With r²SCAN, we obtain for Bi replacing Sn (site 2 of 2) in Pb<sub>2</sub>Se<sub>3</sub>Sn<sub>4</sub>Te<sub>3</sub> (#10) (on 1 of 8 sublattice sites) (remark: doubtful: the cells may differ in a second way, such as a distortion that only some of them made, so their differences needn't come from the stated change) a lattice parameter along the a axis of 7.683 angstrom, a cell parameter along the b axis of 4.464 angstrom, a cell length c of 10.80 angstrom, a doped-site bond distance d<sub>avg</sub>, averaged over the 6 nearest neighbours of 3.096 angstrom and a change in cell volume per atom of 1.202 %. With PBEsol, we obtain for CoNiAl<sub>2</sub> intermetallic (#123) a lattice parameter along the a axis of 2.833 angstrom, a cell length c of 5.766 angstrom, a calculated density of 6.158 g/cm3, a mean nearest-neighbour distance of 2.463 angstrom and a shortest interatomic distance d<sub>min</sub> of 2.457 angstrom. Calculations on Ru<sub>2</sub>Rh<sub>3</sub>CoAl<sub>6</sub> intermetallic (#47) with PBE yield a lattice parameter along the a axis of 3.000 angstrom, a cell parameter along the b axis of 4.199 angstrom and a cell length c of 12.60 angstrom. Calculations on Cl substituting for S (site 2 of 3) in Ga4SeS3 (P3m1) (1 in 12) with PBE+D3(BJ) yield a lattice parameter along the a axis of 3.666 angstrom, a cell length c of 15.56 angstrom, a doped-site bond distance d<sub>avg</sub>, averaged over the 3 nearest neighbours of 2.594 angstrom and a change in cell volume per atom of 0.652 %. Calculations on ilmenite CdTiO3 (R-3) with PBEsol yield a lattice parameter along the a axis of 5.242 angstrom and a cell length c of 14.85 angstrom. When it is measured, a = 5.234, c = 14.822 Å (ilmenite, powder). With PBEsol, we obtain for lead tin telluride (Pb<sub>4</sub>SnTe<sub>5</sub>) (#12) a lattice parameter along the a axis of 15.04 angstrom, a cell parameter along the b axis of 4.533 angstrom and a cell length c of 11.11 angstrom. With PBEsol, we obtain for Cu replacing Ni in tetrataenite (FeNi) (12.5% Cu doping) a lattice parameter along the a axis of 2.467 angstrom, a cell length c of 3.559 angstrom, a doped-site bond distance d<sub>avg</sub>, averaged over the 12 nearest neighbours of 2.494 angstrom and a change in cell volume per atom of 0.683 %. With PBEsol, we obtain for Al<sub>3</sub>AsP<sub>2</sub> (#21) a lattice parameter along the a axis of 5.544 angstrom, a cell parameter along the b axis of 16.63 angstrom and a cell length c of 5.545 angstrom.